Calculated properties

We ran MACE-MPA-0 (machine-learned potential) on a freestanding sheet of Ti₂Se₃S₃ (at the lattice parameters of Hf₂Se₃S₃) (remark: doubtful; without LO-TO splitting) and found that its highest phonon wavenumber at q = 0 (without LO–TO splitting) is 503 cm⁻¹.
When Sr2ZrSnO6 (space group C2/m) is calculated with SevenNet-0 (machine-learned potential) (remark: without LO-TO splitting), the highest phonon wavenumber at q = 0 (without LO–TO splitting) is 734 cm⁻¹.